* freestanding (001)-oriented ZrO2 thin film 6 cation layers thick, cut from the ferroelectric orthorhombic Pca2_1 phase, polar axis c, 1×2 cell, with 2 × (OH⁻ added on the positive face and H⁺ added on the negative face), doped with 2 Nd for Zr and 1 O vacancy per 53 Å² cell, dopants in the outermost cation layer at the polarization's negative face: one-shot HSE06 on r²SCAN+rVV10 orbitals and geometries (remark: the same calculation in r2SCAN+rVV10 missed its lab check; includes a rearrangement of a face with the dopants in the middle) segregation energy from the film center, negative if favorable -0.411 eV per Nd